We ran r2SCAN+rVV10//rev-vdW-DF2 on CH2CHCCH adsorbed on Rh(100) (remark: the same calculation in rev-vdW-DF2 missed its lab check) and found that its adsorption energy (negative if bound) is -4.63 eV and its formation energy (against CH4(g) and H2(g)) is 3.00 eV. We ran r2SCAN+rVV10 on (benzene)(1,3-cyclohexadiene)ruthenium adsorbed on bare Mo(110) (molecularly adsorbed at 0.89 per nm²) (remark: this method missed its lab check; partly dissociated, with a bond stretched by over 18%) and found that its adsorption energy (negative if bound) is -4.57 eV. We ran optB88-vdW//rev-vdW-DF2 on Si2Cl6 adsorbed on Si-terminated NiSi2(111) precovered with 7.8 Cl per nm² (1.15 nm² cell) (remark: the same calculation in rev-vdW-DF2 missed its lab check on clean surfaces) and found that its adsorption energy (negative if bound) is -0.54 eV and its change in adsorption energy from the clean surface (positive if weaker) is 0.12 eV. We ran rev-vdW-DF2//r2SCAN+rVV10 on SiH3(NMe2) adsorbed on bare Ge(111), with adatoms and rest atoms (2×2) (coverage 0.60 per nm², intact) (remark: the same calculation in r2SCAN+rVV10 missed its lab check) and found that its adsorption energy (negative if bound) is -0.57 eV. When AlH(CH3)2 adsorbed on Al-terminated Al3Ti(110) precovered with 6.4 I per nm² (1.4 nm² cell) is calculated with r2SCAN+rVV10//rev-vdW-DF2 (remark: the same calculation in rev-vdW-DF2 missed its lab check on clean surfaces; the surface itself rearranges; the layer rearranges into a lower form than its reference; an adsorbed state may be short-lived; the layer has a lower arrangement that the search missed), the adsorption energy (negative if bound) is -1.06 eV. We ran RPBE//rev-vdW-DF2 on Ru(PhEt)(chd) adsorbed on Ru(10-15) precovered with 5.9 O per nm² (1.69 nm² cell, PhEt: ethylbenzene, chd: 1,3-cyclohexadiene) (remark: the same calculation in rev-vdW-DF2 missed its lab check on clean surfaces; a bond is so stretched that an adsorbate may be little more than its pieces; the layer rearranges into a higher form than its reference, and a lower one may exist; the search may have missed a lower arrangement of the layer) and found that its adsorption energy (negative if bound) is 0.24 eV. We ran optB88-vdW//rev-vdW-DF2 on CH3NCH2 adsorbed on Si-terminated Mo3Si(110) precovered with 11.8 O per nm² (1.35 nm² cell) (remark: the same calculation in rev-vdW-DF2 missed its lab check on clean surfaces; the surface itself rearranges; the layer rearranges into a higher form than its reference, and a lower one may exist; the layer has a lower arrangement that the search missed) and found that its adsorption energy (negative if bound) is -2.48 eV. We ran rev-vdW-DF2 on BF3/Pt(111) (remark: this method missed its lab check) and found that its adsorption energy (negative if bound) is -0.20 eV and its formation energy (against HF(g), BH3(g) and H2(g)) is -4.35 eV. We ran ωB97M-V//r2SCAN+rVV10 on N2O adsorbed on an α-cristobalite SiO2(101) slab carrying 4.9 F per nm² (molecularly adsorbed at 0.61 per nm²) (remark: not checked against measurements) and found that its adsorption energy (negative if bound) is -0.24 eV. When Cl atom on the Al-terminated θ-CuAl2(001) surface precovered with 5.5 Cu/nm² (surface cell area 1.46 nm²) is calculated with RPBE//rev-vdW-DF2 (remark: the same calculation in rev-vdW-DF2 missed its lab check on clean surfaces; the layer has a lower arrangement that the search missed), the adsorption energy (negative if bound) is -3.63 eV and the change in adsorption energy from the clean surface (positive if weaker) is -0.05 eV. We ran optB88-vdW//rev-vdW-DF2 on SiH4 adsorbed on Si-terminated IrSi(011) (axes b < a < c) precovered with 2.5 CH2CHCH2 per nm² (surface cell area 1.57 nm²) (remark: the same calculation in rev-vdW-DF2 missed its lab check on clean surfaces) and found that its adsorption energy (negative if bound) is -0.32 eV. We ran ωB97M-V//r2SCAN+rVV10 on PH3 on GaN(10-10) with full NH2 coverage of the top Ga atoms and full H coverage of the top N atoms (one per atom) (molecularly adsorbed at 1.01 per nm²) (remark: not checked against measurements) and found that its adsorption energy (negative if bound) is -0.28 eV. We ran rev-vdW-DF2 on a SiCl4 surface species on the silicon termination of C54-TiSi2(111) with C6H6 preadsorbed at an areal density of 1.7 nm⁻² (surface cell area 1.82 nm²) (remark: this method missed its lab check on clean surfaces) and found that its adsorption energy (negative if bound) is -0.51 eV. We ran optB88-vdW//rev-vdW-DF2 on NbBr5 adsorbed on the Si-terminated NbSi2(10-12) surface pre-covered by 7.8 Cl nm⁻² (surface cell area 1.53 nm²) (remark: the same calculation in rev-vdW-DF2 missed its lab check on clean surfaces; the surface itself rearranges; an adsorbed state may be short-lived; the layer has a lower arrangement that the search missed) and found that its adsorption energy (negative if bound) is -0.68 eV. When SiH3Cl adsorbed on Ni-terminated δ-Ni2Si(100) (axes b < a < c) precovered with 22.9 Ni per nm² (1.05 nm² cell) is calculated with rev-vdW-DF2 (remark: this method missed its lab check on clean surfaces; an adsorbed state may be short-lived; it may split as it lands), the adsorption energy (negative if bound) is -1.84 eV and the change in adsorption energy from the clean surface (positive if weaker) is 0.01 eV. We ran RPBE-D3//r2SCAN+rVV10 on ZnEt2 adsorbed on β-Si3N4(0001) with 6.0 Cl and 6.0 NH per nm² (molecularly adsorbed at 0.67 per nm²) (remark: not checked against measurements; at best metastable, as a reacted form is lower in r2SCAN+rVV10) and found that its adsorption energy (negative if bound) is -0.39 eV.